First-principles data

## triclinic YScAl₂N₄ [P1]
DFT (PBE) results
remark: doubtful: it includes the strain energy of another functional's geometry
energy relative to the composition-weighted average of YSc₃N₄ and YAl₃N₄ in their C2/m forms: 56.42 meV per atom